DFT results

At the r2SCAN+rVV10 with HSE06 band edges level, an aluminum interstitial defect (Al_i) in molybdenite (molybdenum(IV) sulfide) in No. 194 (remark: a lower state may be missing) shows a zero-phonon line for electron capture in charge state +2 of 1.01 eV, a Franck-Condon shift dFC for capture of an electron by a center of charge +2 of 0.03 eV and a full width at half maximum of the emission band at 300 K for electron capture at charge +2 of 0.09 eV. At the r2SCAN with HSE06 band edges level, a fluorine interstitial defect (F_i) in rutile germanium oxide (remark: a lower state may be missing) shows a zero-phonon transition energy for hole capture by the q = -1 defect of 2.04 eV, a relaxation energy E_rel (hole capture, initial charge -1) of 1.31 eV, a mean phonon energy Eph for capture of a hole by the -1 charge state of 21 meV, a lower bound on the HR factor for hole capture at charge -1 of 61.5, a classical hole capture barrier from the configuration coordinate diagram (initial charge -1) of 0.10 eV and a spectral width of the emission at T = 300 K (h⁺ capture, initial q = -1) of 0.63 eV. According to DD-RSH-CAM, substitutional germanium on the aluminum site (GeAl) in B3 aluminium arsenide (remark: a lower state may be missing; this method missed its lab check on levels) has a zero-phonon transition energy for hole capture by the q = 0 defect of 1.96 eV, a relaxation energy E_rel (hole capture, initial charge 0) of 0.23 eV, a mean phonon energy Eph for capture of a hole by the 0 charge state of 35 meV, a lower bound on the HR factor for hole capture at charge 0 of 6.6, a classical hole capture barrier from the configuration coordinate diagram (initial charge 0) of 3.23 eV and a luminescence peak if a centre of charge 0 captures a hole radiatively of 1.73 eV. At the DD-RSH-CAM level, a copper interstitial defect (Cu_i) in monoclinic zirconium oxide in No. 14 (remark: a lower state may be missing; this method missed its lab check on levels) shows a zero-phonon transition energy for hole capture by the q = +1 defect of 3.89 eV, a relaxation energy E_rel (hole capture, initial charge +1) of 1.95 eV, a mean phonon energy Eph for capture of a hole by the +1 charge state of 47 meV, a classical hole capture barrier from the configuration coordinate diagram (initial charge +1) of 0.48 eV, a luminescence peak if a centre of charge +1 captures a hole radiatively of 1.94 eV and a spectral width of the emission at T = 300 K (h⁺ capture, initial q = +1) of 0.84 eV. At the r2SCAN with HSE06 band edges + a polaron self-interaction correction level, substitutional boron on the hafnium site (BHf) in m-hafnium dioxide (remark: this method missed its lab check on levels) shows a zero-phonon line for electron capture in charge state 0 of 4.54 eV, a Franck-Condon shift dFC for capture of an electron by a center of charge 0 of 1.27 eV, an average phonon energy for electron capture in charge state 0 of 59 meV, a lower limit of the Huang-Rhys parameter for electron capture at q = 0 of 21.5, a classical energy barrier to non-radiative electron capture by the defect in charge state 0 of 2.12 eV and a full width at half maximum of the emission band at 300 K for electron capture at charge 0 of 0.71 eV. According to r2SCAN+rVV10 with HSE06 band edges, Br on Se's site in GeAsSe in Pnna (remark: this method missed its lab check on levels) has a zero-phonon transition energy for hole capture by the q = -1 defect of 1.50 eV, a relaxation energy E_rel (hole capture, initial charge -1) of 0.25 eV, a mean phonon energy Eph for capture of a hole by the -1 charge state of 18 meV, a classical hole capture barrier from the configuration coordinate diagram (initial charge -1) of 1.55 eV and a spectral width of the emission at T = 300 K (h⁺ capture, initial q = -1) of 0.27 eV. According to r2SCAN with HSE06 band edges, interstitial Au in α-quartz SiO2 in P3221 (remark: a lower state may be missing) has a zero-phonon transition energy for hole capture by the q = -1 defect of 4.90 eV, a relaxation energy E_rel (hole capture, initial charge -1) of 1.05 eV, a mean phonon energy Eph for capture of a hole by the -1 charge state of 74 meV, a lower bound on the HR factor for hole capture at charge -1 of 14.2, a classical hole capture barrier from the configuration coordinate diagram (initial charge -1) of 3.54 eV and a spectral width of the emission at T = 300 K (h⁺ capture, initial q = -1) of 0.69 eV. At the r2SCAN with HSE06 band edges level, substitutional yttrium on the silicon site (YSi) in 3C-carborundum (remark: this method missed its lab check on levels) shows a zero-phonon transition energy for hole capture by the q = -1 defect of 1.14 eV, a relaxation energy E_rel (hole capture, initial charge -1) of 0.37 eV, a mean phonon energy Eph for capture of a hole by the -1 charge state of 39 meV, a lower bound on the HR factor for hole capture at charge -1 of 9.4, a classical hole capture barrier from the configuration coordinate diagram (initial charge -1) of 0.40 eV and a spectral width of the emission at T = 300 K (h⁺ capture, initial q = -1) of 0.35 eV.